Computed values

C substituting for N at the Σ5 (210)[001] symmetric tilt grain boundary in rock-salt TiN (one solute atom per 0.80 nm²) was studied in RPBE (remark: not checked against measurements), where its impurity segregation energy at the most favourable site with respect to a substitutional lattice site in bulk TiN (negative = exothermic) equals -0.05 eV.